DFT results

When Te on the P site (site 1 of 3) in Ca₂Ir₃RhP₄ (C222) (site fraction 1/12) is calculated with HSE12s, the electronic DOS in a window of about ±0.4 eV centered on the Fermi energy is 0.312 states/eV per atom.

When the (001) TiGaAl surface (I4₁/amd) (6.0 Å thin film) is calculated with PET-OMat-S (machine-learned potential), the surface energy is 1.6 J m⁻².

When Cl substituting for Se (site 1 of 3) in Hf2Ti2S5Se3 (Pm) (1 in 6) is calculated with HSE06+D3(BJ), the substitution energy is -0.6 eV.

When Si on the Sb site in Al₃PAsSb (P3m1) (ε_biaxial = +2.4%, strain plane (0001) in the ordered-cell basis, doping level 1/4) is calculated with PBEsol, the substitution energy is 1.0 eV.

We ran LDA on a neutral Se vacancy (site 2 of 4) in Mo3VSe8 (Pmm2) (24-atom cell) and found that its electronic DOS in a window of about ±0.4 eV centered on the Fermi energy is 0.340 states/eV per atom, its cell spin magnetic moment is 0.000 Bohr magnetons and its largest on-site spin moment is 0.000 Bohr magnetons.

When Cu on the Au site in Pd₅AuIn₄ (P4/mmm) (site fraction 1/4) is calculated with r²SCAN, the substitution energy is 0.2 eV.

When Pd₆Pt₂ZnCd₃ (I4mm) is calculated with PBEsol, the K_0 is 173 GPa.

We ran rev-vdW-DF2 on Sb on the Te site (site 1 of 2) in W₂SSeTe₂ (P3m1) (doped with 25% antimony) and found that its unit cell dimension a is 3.337 angstrom, its c-axis lattice parameter is 13.66 angstrom, its ⟨d_NN⟩ (dopant site, 3-fold coordination) is 2.853 angstrom and its ΔV_atom/V_atom is -0.809 %.